First-principles data

| crystal | system | theory | remark | C 1s binding energy (referenced to the vacuum level of the adsorbate-free surface, calibrated to one measured line) [eV] |
|---|---|---|---|---|
| clean Si(100)-p(2×2) with buckled dimers | C atom (bonded to 3 H and Al; one of 2 alike) of intact adsorbed AlMe2(OiPr), surface coverage 0.85 nm⁻² | HSE06 ΔSCF on r2SCAN+rVV10 geometries | its lab check passed, but had no case like this; at best metastable, as a reacted form is lower | 288.26 |